DFT results

With rev-vdW-DF2, we obtain for an As dopant on a S site (next to 3 Re) in rhombohedral Re3S4SnTe4 in R3m (sublattice concentration 1/16) (remark: doubtful: it includes the strain energy of another functional's geometry) a substitution energy E_sub of 1.17 eV.
Calculations on Ag substituting for Pd in ZrPd2Au in I4/mmm (1 in 16) with r2SCAN-L (remark: doubtful: it includes the strain energy of another functional's geometry) yield a substitution energy E_sub of 1.11 eV.
With DFT-LDA, we obtain for a Re dopant on a Co site in CoO2Pd delafossite (sublattice concentration 1/7) (remark: doubtful: it includes the strain energy of another functional's geometry) a substitution energy E_sub of 1.56 eV.
Calculations on a Mn dopant on a Ti site in hexagonal PoTi in P63/mmc (sublattice concentration 1/18) with DFT-LDA (remark: doubtful: it includes the strain energy of another functional's geometry) yield a substitution energy E_sub of 1.15 eV.
Calculations on Ir substituting for Zn in stannite Cu2ZnSiTe4 in I-42m (1 in 4) with MS-PBEl (remark: doubtful: it includes the strain energy of another functional's geometry) yield a substitution energy E_sub of 2.06 eV.
Calculations on a Br dopant on a S site in 3R β-CCuNS in R3m (sublattice concentration 1/8) with r2SCAN+D3(BJ) yield a substitution energy E_sub of 3.44 eV.
With MS1, we obtain for a Mo dopant on a vanadium site (next to 12 V and 2 Zn) in tetragonal V8Zn in I4/mmm (sublattice concentration 1/24) (remark: doubtful: it includes the strain energy of another functional's geometry) a substitution energy E_sub of 0.03 eV.
Calculations on Cu substituting for Ge in La4GeAs2 in I-42d (1 in 4) with PET-OMAD-S (machine-learned potential) yield a substitution energy E_sub of 1.39 eV.